First-principles data

AcOF in R-3m, rhombohedral
functional: DFT (r2SCAN)
volume: 18 Å³/atom

CaGe(BO₃)₂ in R-3, rhombohedral
functional: DFT (r2SCAN)
volume: 10 Å³/atom

Sc₄NiPd₂Zn in R-3m, rhombohedral
functional: DFT (r2SCAN)
volume: 17 Å³/atom

KTl₂AsCl₆ in R-3, rhombohedral
functional: r2SCAN+rVV10
volume: 29 Å³/atom

CoNi₁₄Rh in Amm2, orthorhombic
functional: DFT (r2SCAN)
volume: 11 Å³/atom

Cs₃Ce₂ScTe₆ in C2/m, monoclinic
functional: r2SCAN+rVV10
volume: 40 Å³/atom

Bi3O4At in P4/mmm
functional: DFT (r2SCAN)
volume: 20 Å³/atom

Mn₃OF₅ in C2/m, monoclinic
functional: r2SCAN+U
volume: 12 Å³/atom

La₃Ni₂Ge₂ in Immm, orthorhombic
functional: DFT (r2SCAN)
volume: 24 Å³/atom

TlGd(SeO4)2 in P-3m1
functional: DFT (r2SCAN)
volume: 19 Å³/atom

NiCu₃ in Pm-3m, cubic
functional: DFT (r2SCAN)
volume: 11 Å³/atom

GaCrF₅ in Immm, orthorhombic
functional: r2SCAN+U
volume: 13 Å³/atom

MgAg₂In in P4/mmm, tetragonal
functional: DFT (r2SCAN)
volume: 19 Å³/atom

Sc₄ZnGaO in Cmcm, orthorhombic
functional: DFT (r2SCAN)
volume: 18 Å³/atom

Pt₇SnSi₂ in I4/mmm, tetragonal
functional: DFT (r2SCAN)
volume: 16 Å³/atom

CuZnCl₃ in C2/m, monoclinic
functional: r2SCAN+rVV10
volume: 22 Å³/atom

La2Ga2Te in R-3m
functional: r2SCAN+rVV10
volume: 28 Å³/atom

Sr₃Rh₄Sb₄ in Immm, orthorhombic
functional: DFT (r2SCAN)
volume: 24 Å³/atom

Ni₃RhGa₄ in I4/mmm, tetragonal
functional: DFT (r2SCAN)
volume: 12 Å³/atom

Mn₂Pd₉Ag in P4/mmm, tetragonal
functional: DFT (r2SCAN)
volume: 15 Å³/atom

RuZn₄ in I4/m, tetragonal
functional: DFT (r2SCAN)
volume: 14 Å³/atom

Sr₂ZnAs₂ in P-6m2, hexagonal
functional: r2SCAN+rVV10
volume: 27 Å³/atom

ErPdSn in Pnma, orthorhombic
functional: DFT (r2SCAN)
volume: 22 Å³/atom

Ca₂NiH₄ in C2/c, monoclinic
functional: DFT (r2SCAN)
volume: 13 Å³/atom

Y₃Mg₂Cu₇ in R-3m, rhombohedral
functional: DFT (r2SCAN)
volume: 17 Å³/atom

Mn₂FeNi in I-4m2, tetragonal
functional: DFT (r2SCAN)
volume: 12 Å³/atom

VRh4Pt2 in C2/m
functional: DFT (r2SCAN)
volume: 14 Å³/atom

RuSi in C2/m, monoclinic
functional: DFT (r2SCAN)
volume: 13 Å³/atom

RbNdW2O8 in C2/c
functional: DFT (r2SCAN)
volume: 14 Å³/atom

Mg₄Rh₂GaSi in P-6m2, hexagonal
functional: DFT (r2SCAN)
volume: 17 Å³/atom

Mn₃Pd₅ in P4/mmm, tetragonal
functional: DFT (r2SCAN)
volume: 15 Å³/atom

Ba₂TbInS₅ in Cmc2₁, orthorhombic
functional: r2SCAN+rVV10
volume: 27 Å³/atom